Formula; Space group; Case; Theory; Result
ordered Hg₀.₅Zn₀.₅S; Cm; uniaxial [010] strain of +3%; HSE06@PBE; calculated band gap Eg 1.52 eV
Ba₂YV₃O₈; Cmmm; -; PBE+U; enthalpy of formation -2.94 eV/atom